[r2SCAN with HSE06 band edges] bromellite (beryllium oxide), Ru_Be defect, chemical potentials referenced to the elemental phases (remark: not converged with the cell's size; not checked against measurements): midgap formation energy = 9.61 eV, preferred defect charge q with the electron chemical potential at mid-gap = 0.00 e
[DFT-r2SCAN] amorphous Ga2O3, O atom (bonded to 4 Ga; 3.92 Å from the defect) at an O vacancy holding one H (charge +1; as H on metal; the missing O was bonded to 4 Ga; nearest metals Ga at 1.8 Å, Ga at 2.1 Å, Ga at 2.2 Å, Ga at 2.3 Å and Ga at 3.4 Å) (remark: not checked against measurements; a learned potential made the glass; without the cell's charged background, about 0.2 eV higher per unit of positive charge; with the core hole its sign may differ): initial-state ΔBE(O 1s) vs. the O mean in the defect-free film = 0.69 eV, defect-induced initial-state shift in the O 1s binding energy of the same atom = 0.15 eV
[DFT-HSE06] gallium nitride, Na_Ga defect, charge 0, spin 1, about Cs symmetry, nucleus: N with 3 Ga at 1.94 to 1.96 Å and 1 Na at 2.25 Å, with the most spin, mean of 2 alike: isotropic part of the nitrogen-14 hyperfine tensor = 13.3 MHz, dipolar hyperfine coupling T of ¹⁴N (A∥ = A_iso + 2T) = 18.2 MHz, quadrupolar coupling constant CQ for nitrogen-14 = 4.09 MHz, η_EFG = 0.03, Voronoi spin population of the atom = 0.777 electrons, integrated s spin density inside the atomic PAW sphere = 0.019 electrons
[HISS] an N dangling bond (backed by three Ga) near the interface of Al2SiO5 on GaN(0001), 1.1 Å into the GaN from interface 2, the N face, (000-1), of GaN against Al2SiO5, total charge 0, reaction: among the atoms of N• + H2, a step that breaks N-H and forms N-H (remark: one path at one site in one model; a more direct path may be much lower; the dangling bond's spin starts on another atom; not checked against measurements): forward barrier height = 0.69 eV, Ea,rev = 0.69 eV
[optB88-vdW//rev-vdW-DF2] cyclo[CH(SiI3)CHCHCHCH] adsorbed on Si-terminated MnP-type RhSi(011) (axes b < a < c) (remark: the same calculation in rev-vdW-DF2 missed its lab check on binding energies): Gibbs adsorption energy within the harmonic approximation at 200 °C and 10 Pa = -0.37 eV, Gibbs adsorption energy within the harmonic approximation at 300 °C and 10 Pa = -0.05 eV, Gibbs adsorption energy within the harmonic approximation at 400 °C and 10 Pa = 0.28 eV
[HSE06 on r2SCAN+rVV10 geometries] rock salt AlN with In on 25% of the cation sites, stress-free, one quasi-random Al36In12N48 cell (remark: not checked against measurements): ΔEv relative to wurtzite (anion alignment) = -0.22 eV, CBM offset from the wurtzite phase with alignment at the anions = 1.53 eV
[scalar-relativistic MP2] magnesium–strontium neutral-atom pair in isolation, ΔE = E_pair − ΣE_atom, lowest electronic state identified (remark: not checked against measurements; less sure, as one determinant describes the pair poorly): potential energy of interaction with the atoms 1.2 Å apart = 51.05 eV, potential energy of interaction with the atoms 1.3 Å apart = 36.52 eV, potential energy of interaction with the atoms 1.4 Å apart = 26.43 eV, potential energy of interaction with the atoms 1.5 Å apart = 19.50 eV, potential energy of interaction with the atoms 1.6 Å apart = 14.76 eV, potential energy of interaction with the atoms 1.8 Å apart = 9.177 eV
[rev-vdW-DF2] antifluorite diiridium phosphide (remark: not checked against measurements): heat of formation at 298 K from solid iridium and black phosphorus, with harmonic phonons = -0.351 eV per atom
[ωB97M-V/SMD//B3LYP-D4] cleavage of the Sn–O bond by NH3 in water for the Sn(OH)3-OSn(OH)3 cluster model of SnO2, 3 added explicit waters, c(etchant) = 1 mol/L, via initial addition of the new group to the metal (remark: this method missed its lab check; the change with temperature is unreliable; the metal has fewer neighbors than in many solids, so may react far more easily than its film; the metal may hold too few waters; ωB97M-V's barriers on metals are below measured ones; forms with a further bridge, which can be much lower, were left out): largest free energy barrier at 80 °C measured from the reactants or any preceding minimum = 56.6 kJ/mol, decadic logarithm of the Eyring–Polanyi rate per bond in s⁻¹ at 80 °C with etchant at 1 mol dm⁻³ = 4.5
[r2SCAN+rVV10] pristine Cu(111), C atom (bonded to H and 2 C) of intact adsorbed acetylacetone (enol), coverage 1.14 × 10¹⁴ cm⁻²: C–H bond length = 1.08 Å, min. C-C bond distance = 1.38 Å, longest C–C bond length = 1.42 Å, z coordinate relative to the highest non-hydrogen atom of the slab without adsorbate = 3.3 Å
[r2SCAN+rVV10] non-crystalline Hf2Si2O5N2, reaction Si-O + HF → Si-F + H-O of one molecule with one Si-O bond, at a 1.68 Å bond chosen as representative, where the Si under attack is bound to 2 O and 2 N and the departing O to 1 Si and 2 Hf, that O having back bonds at 92° and 127° to the bond (remark: a learned potential made the glass): zero-point correction ΔE_ZPE for the intact molecule adjacent to the bond before reaction (vs. isolated molecule and pristine glass) = 0.06 eV
[DFT (LDA)] wurtzite-structure AlN with 66.7% of its cation sites occupied by Ga, fully relaxed, one Ga32Al16N48 SQS, lowest unconstrained polarization switching pathway found for 48 f.u. (remark: not checked against measurements): transition-state energy for polarization switching, relative to the initial polar state = 113.6 meV per formula unit
[PBE0-D3(BJ)//ωB97X-D3(BJ)] the gas-phase dissociative electron attachment e⁻ + C2HF → C2F⁻ + H, parent molecule: fluoroacetylene (remark: not checked against measurements): thermochemical threshold at 0 K = 2.55 eV
[scalar-relativistic PBE0] oxygen–tantalum neutral-atom pair in isolation, ΔE = E_pair − ΣE_atom, lowest electronic state identified (remark: not checked against measurements; lacks spin-orbit coupling, which matters here): potential energy of interaction with the atoms 0.8 Å apart = 142.8 eV, potential energy of interaction with the atoms 0.9 Å apart = 79.25 eV, potential energy of interaction with the atoms 1 Å apart = 43.13 eV, potential energy of interaction with the atoms 1.1 Å apart = 21.83 eV, potential energy of interaction with the atoms 1.2 Å apart = 8.644 eV, potential energy of interaction with the atoms 1.3 Å apart = 0.577 eV
[r2SCAN+rVV10] lutetium-doped GaN, rocksalt phase, doping level 33.3% of cation sites, σ = 0, single SQS configuration, Ga32Lu16N48 (remark: this method missed its lab check): relative energy (wurtzite phase = 0) = 411.5 meV per formula unit
[optB88-vdW//r2SCAN+rVV10] amorphous Si3N4, surface groups: 4.3 NH2/nm² + 4.3 NH/nm², reaction [C2H3O2]* + Mo(C6H6)2 → [C2H3O2]Mo(C6H6)* + C6H6 at a full inhibitor layer of acetic acid (bound by AcOH + NH2* → C2H3O2* + NH3; 4.3 per nm²), less one molecule per cell,, slab cell with a surface area of 1.16 nm² (remark: not checked against measurements; a structure isn't fully relaxed; from a constrained structure, not a true saddle; its edge-sharing tetrahedra may be unusually reactive; one patch of a glass that a learned potential made; the slab has a lower form; the true top may be higher): apparent activation energy relative to the separated reactants = -0.30 eV
[LAK on r2SCAN geometries] amorphous phase of In-Ga-Zn-O with 1:4:1 cation stoichiometry, Ga atom (bonded to 4 O; 3.74 Å from the defect) at an O vacancy holding one H (charge -1; as H on metal; the missing O was bonded to 1 In and 2 Ga; nearest metals Ga at 1.4 Å, In at 1.9 Å, Ga at 2.1 Å, In at 3.4 Å and Ga at 3.5 Å) (remark: such values missed their lab check; a learned potential made the glass; metals trap two of the electrons, and in HSE06 such forms are almost never as stable as charge +1): ⁷¹Ga quadrupole coupling C_Q (eQV_zz/h) = -15.9 MHz
[DFT-HSE06] quartz (silica) (P3_221, no. 154), Tc_Si defect, ground-state configuration in each charge state (remark: the spin is unsure; not checked against measurements): (1-/0) thermodynamic transition level above the valence band edge = 4.84 eV, pressure coefficient of ε(0/-1) − EV = 125 meV/GPa, pressure coefficient of EC − ε(0/-1) = -20 meV/GPa
[rev-vdW-DF2] Ir in place of one Sc atom 0.2 Å below the Al/Sc-terminated Al3Sc(111) surface (remark: this method missed its lab check on pure metals): substitutional energy of Ir at the Sc site (μ_Ir and μ_Sc from the pure solids) = 0.38 eV, ΔE_seg (this site minus the equivalent site at 4.9 Å depth) = -1.01 eV
[DFT-r2SCAN] Mo (Im-3m), Fe on Mo's site at the coherent twin boundary on (112) (remark: not checked against measurements): ΔE_seg (site adjacent to the fault plane, nearest position, negative = segregation favored) = 0.005 eV, E_seg at the most stable site near the fault, negative for binding = -0.177 eV
[RPBE//rev-vdW-DF2] AlH2Cl* dissociation to AlHCl* + H* at the (111) surface of iridium (remark: this method puts whole depositions too far uphill; a bond is so stretched that an adsorbate may be little more than its pieces): ΔE_rxn (species adsorbed separately) = 0.06 eV
[HSE06 on r2SCAN geometries] amorphous InGaZnO4 of low density (4.75 g/cm³), In atom (with a share of the trapped electrons; neighbours O at 2.14, 2.14 and 2.18 Å; nearest metal In at 2.96 Å; 1.87 Å from the defect) at an O vacancy (charge 0; the missing O was bonded to 3 In; nearest metals In at 1.9 Å, In at 2.0 Å, In at 3.0 Å, Zn at 3.3 Å and In at 3.6 Å) (remark: such values missed their lab check, which had only other elements; a learned potential made the glass): C_Q(¹¹⁵In) = 129 MHz, quadrupolar asymmetry = 0.74
[HSE06 on r2SCAN geometries] amorphous oxide of In and Ga in the atomic ratio 3:1, In atom (neighbours O at 2.12, 2.12, 2.14, 2.16, 2.29 and 2.36 Å; nearest metal Ga at 3.05 Å; 3.98 Å from the defect) at an O vacancy (charge +2; the missing O was bonded to 2 In and 2 Ga; nearest metals In at 2.2 Å, Ga at 2.4 Å, In at 2.5 Å, Ga at 2.6 Å and Ga at 3.4 Å) (remark: such values missed their lab check, which had only other elements; a learned potential made the glass; includes a lasting rearrangement of the glass): C_Q(¹¹⁵In) = -173 MHz, quadrupolar asymmetry = 0.88
[r2SCAN+rVV10] initially unpassivated NiAl(110) with oxygen adsorbed to an areal density of 4.3 atoms/nm², A = 0.92 nm² per surface cell (remark: from a provisional projection): mean ICOHP of the intact Ni–Al back bonds before modification, for surface Ni bonded to 1 O of the added atoms = -1.56 eV, mean ICOHP of the intact Ni–Al back bonds after modification, for surface Ni bonded to 1 added O = -1.30 eV